Computed values

## Ti2N in P42/mnm, In on Ti's site
r2SCAN meta-GGA results
magnetic moment of In: 0 μB
relaxation volume: 6.4 Å³
shortest In-N distance: 2.23 Å